Calculated properties

- reaction Rh(acac)(cod)* → Rh(cyclo[CH2CH2CHCHCH2CHCHCH])(acac)* + H* on Rh(111) precovered with 23.5 B per nm², 1.57 nm² cell, acac: acetylacetonate, cod: 1,5-cyclooctadiene: optB88-vdW//rev-vdW-DF2 (remark: the same calculation in rev-vdW-DF2 missed its lab check on clean surfaces' barriers; the layer has a lower arrangement that the search missed; the surface itself rearranges; the search may have missed a lower arrangement of the layer; it binds differently on the clean surface) transition-state energy relative to that on the clean surface, both referenced to the gas phase 0.95 eV
- the reaction Mo(C6H6)2* + O* → Mo(cyclo[CCHCHCHCHCH])(C6H6)* + OH* on Mo(110) precovered with 9.1 O per nm², 1.75 nm² cell: optB88-vdW//rev-vdW-DF2 (remark: the same calculation in rev-vdW-DF2 missed its lab check on clean surfaces' barriers; the barrier may be far too high, as the path may not begin at the reactant's lowest pose; the clean surface's cell may differ in width) transition-state energy relative to that on the clean surface, both referenced to the gas phase 0.81 eV
- the reaction HCOOH* → CHOH* + O* on Ru(10-15) precovered with 2.2 tmm per nm², 1.35 nm² cell, tmm: trimethylenemethane: optB88-vdW//rev-vdW-DF2 (remark: the same calculation in rev-vdW-DF2 missed its lab check on clean surfaces' barriers; the layer has a lower arrangement that the search missed; counts from the reactant's rearranged layer; the search may have missed a lower arrangement of the layer) transition-state energy relative to that on the clean surface, both referenced to the gas phase 0.00 eV
- reaction Ir(EtCp)(chd)* → Ir(cyclo[C(CHCH3)CHCHCHCH])(chd)* + H* on Ir(211) precovered with 7.7 NH per nm², 1.82 nm² cell, chd: 1,3-cyclohexadiene: RPBE//rev-vdW-DF2 (remark: it binds differently on the clean surface; the clean surface's value is doubtful) transition-state energy relative to that on the clean surface, both referenced to the gas phase 4.74 eV